With Boltzmann equation in r2SCAN+U, with Al's mass set to 110.4, we obtain for LiNi3AlO5 (C2/m) (temperature: 300, mass of: Al, mass: 110.4) an average frequency-normalised phonon broadening at 300 K from Boltzmann transport in r2SCAN+U with a modified mass for one element of 2.15 %, an off-diagonal fraction of the phonon thermal conductivity at 300 K in an r2SCAN+U BTE calculation with the mass of one atomic species changed of 6.37 %, a 4ph share of the total scattering rate of heat-carrying phonons at 300 K (r2SCAN+U phonon BTE, mass substitution on one element) of 11.3 % and a phonon mean free path at 50% cumulative lattice thermal conductivity at 300 K (BTE, r2SCAN+U, one element's mass changed) of 60.7 nm.